We ran r2SCAN on ScGdB4 (space group P6/mmm) and found that its total magnetic moment per atom is 1.23 μB per atom.
When CuP3Se2S6 (space group P2_12_12) is calculated with r2SCAN, the total magnetic moment per atom is 0.00 μB per atom.
When FeMgLi2O4 (space group P2/c) is calculated with r2SCAN+U, the total magnetic moment per atom is 0.00 μB per atom.
We ran r2SCAN+rVV10 on OsO3 (space group P2_1/c) and found that its total magnetic moment per atom is 0.00 μB per atom.
We ran r2SCAN+U on ZrCr2NiO6 (space group Pna2_1) and found that its total magnetic moment per atom is 0.00 μB per atom.
When LiGeSe (space group P-3m1) is calculated with r2SCAN+rVV10, the total magnetic moment per atom is 0.00 μB per atom.
We ran r2SCAN on AlFe5B2 (space group I4/mcm) and found that its total magnetic moment per atom is 1.43 μB per atom.
We ran r2SCAN on ThBC (space group P4_122) and found that its total magnetic moment per atom is 0.00 μB per atom.